compound; system; method; remark; standard deviation over atoms of the initial-state Ti 2p shift [eV]
amorphous ZrO2 sandwiched between TiN(001) electrodes; mean line of the regular Ti atoms inside the electrode in a stack; PBEsol on r²SCAN geometries; "one small model of the interface; the stack has a lower, rebuilt form"; 0.03